First-principles data

reaction Ni(dmap)2* → Ni(dmap)* + dmap* on Si-terminated NiSi2(111), dmap: 1-dimethylamino-2-propoxide by optB88-vdW//rev-vdW-DF2 (remark: this method puts whole depositions too far uphill) → energy change of the surface reaction, each species adsorbed on its own -3.34 eV
non-crystalline HfO2 with 6.7 surface OH groups per square nanometer, reaction [C4H9O3P]H* + MoCl5 → [C4H9O3P]MoCl4* + HCl at a full inhibitor layer of butylphosphonic acid (bound by BuPO3H2 + OH* → PC4H10O3* + H2O; 3.3 per nm²), less one molecule per cell,, A = 1.19 nm² per cell by HSE06-D3(BJ)//r2SCAN+rVV10 (remark: not checked against measurements; one patch of a glass that a learned potential made) → overall reaction energy, separated reactants to separated products -0.42 eV
dissociation of adsorbed AlI2 into adsorbed AlI and I on the Al/Ir-terminated IrAl(110) surface by optB88-vdW//rev-vdW-DF2 (remark: this method puts whole depositions too far uphill) → energy change of the surface reaction, each species adsorbed on its own -0.43 eV
the reaction Al(CH3)Br* → AlBr* + CH3* on Al-terminated Al3Ta(110) by optB88-vdW//rev-vdW-DF2 (remark: this method puts whole depositions too far uphill; the surface itself rearranges) → energy change of the surface reaction, each species adsorbed on its own 0.61 eV
W(110) (clean surface), reaction triazole → C2H2N3* + H* (by C-H scission; triazole = 1,2,4-triazole), A = 1.13 nm² per cell by optB88-vdW//r2SCAN+rVV10 (remark: not checked against measurements) → E(adsorbed products) − E(separated reactants) -2.32 eV
bare Si(001)-2×1 surface, reaction SiH2Cl2(g) → SiHCl2* + H* (dissociative adsorption; SiHCl2 goes to the Ge atom and H to the Si atom) at neighbouring atoms of two dimers in one row (bare Si and bare Ge), A = 2.36 nm² per surface cell by HSE06-D3(BJ)//r2SCAN+rVV10 (remark: not checked against measurements; the path was followed in a higher electronic state) → reaction energy with the separated reactants as the zero of energy, to the product -2.05 eV
conversion of surface-bound cyclo[C(CH2)CHCHCHCH] to surface-bound cyclo[C(CH2)CCHCHCH] and one hydrogen adatom on the scandium/silicon-terminated (010) face of ScSi (cell edges c < a < b) by rev-vdW-DF2 (remark: not checked against measurements) → energy change of the surface reaction, each species adsorbed on its own 0.52 eV
HCOOH(ads) → HCOO(ads) + H(ads) on the Rh(111) surface by r2SCAN+rVV10//rev-vdW-DF2 (remark: not checked against measurements; the slab's lower magnetic state isn't used) → energy change of the surface reaction, each species adsorbed on its own -0.79 eV
elementary step Si2H6* → SiH3SiH2* + H* on the Si-terminated (111) surface of CoSi2 at a preadsorbed Si coverage of 16.1 nm⁻², in-plane cell area 1.12 nm² by r2SCAN+rVV10//rev-vdW-DF2 (remark: not checked against measurements) → energy change of the surface reaction, each species adsorbed on its own -1.17 eV
CH3C(C)CH(ads) → CH3C(C)C(ads) + H(ads) on the Ru(10-15) surface by RPBE//rev-vdW-DF2 (remark: not checked against measurements) → energy change of the surface reaction, each species adsorbed on its own 0.37 eV
bare (10-10) surface of GaN, etch step *NH2 + *NH → *N + NH3(g) (NH3 forming from NH2 and a neighbouring NH; once the site has reacted with 3 HF), simulation cell of 0.99 nm² by RPBE//r2SCAN+rVV10 (remark: not checked against measurements; may include halogens' moves to other cations; other bonds change too; the initial surface may have a lower form) → reaction energy (to the separated products, at the best site found) 1.73 eV
non-crystalline SiO2 with 4.1 surface OH groups per square nanometer, reaction [C2H3O2]* + Hf(MeCp)2Me2 → Me* + [C2H3O2]Hf(MeCp)2Me (Hf(MeCp)2Me2 = dimethylbis(methylcyclopentadienyl)hafnium) at a full inhibitor layer of acetic acid (bound by AcOH + OH* → C2H3O2* + H2O; 3.4 per nm²), less one molecule per cell,, A = 1.45 nm² per cell by r2SCAN+rVV10 (remark: not checked against measurements; one patch of a glass that a learned potential made; the slab has a lower form) → E(adsorbed products) − E(separated reactants) -1.66 eV, overall reaction energy, separated reactants to separated products -0.69 eV